Simulation summary

Task: estimate the r2SCAN+rVV10 result for TiIn$_{2}$Te$_{4}$ (I$\bar{4}$).
Answer: largest atomic moment 1.43 μB, magnetisation 0.00 T and lead of parallel spins over the best other order -25 meV per magnetic atom

Q: What does r2SCAN give for ZnCr2O4 (Fd-3m)?
A: The largest atomic moment is 2.40 μB, the magnetisation is 0.00 T and the lead of parallel spins over the best other order is -38 meV per magnetic atom.